DFT results

Al3NiY3Ge2 (P-62m, #189) (structure optimized with r2SCAN) was studied in r²SCAN, where its average Fermi velocity equals 4.53 ×10⁵ m/s.